Computed values

Cu (Fm-3m), Mn substituting for Cu, 1 in 27 by GGA-PBE => density of states within about 0.4 eV of the Fermi level 0.341 states/eV per atom, spin polarisation near the Fermi level -14.86 %, net spin moment of the cell 3.501 μB, largest spin moment on one atom 3.576 μB
Fe5CoRhPd3 (P4mm, No. 99) by r2SCAN+rVV10 => density of states within about 0.4 eV of the Fermi level 0.666 states/eV per atom, spin polarisation near the Fermi level -57.45 %, largest spin moment on one atom 3.339 μB
SnGe3 (P3m1), Sb substituting for Sn, 11.1% Sb by GGA-PBE (remark: doubtful) => density of states within about 0.4 eV of the Fermi level 0.164 states/eV per atom
La7RuPdTe2 (Cm, No. 8), neutral La vacancy (V_La) (site 7 of 7), 33-atom cell by GGA-PBE (remark: doubtful: the average over energy may be far from the value at the Fermi level itself, and can even change the other way) => density of states within about 0.4 eV of the Fermi level 0.946 states/eV per atom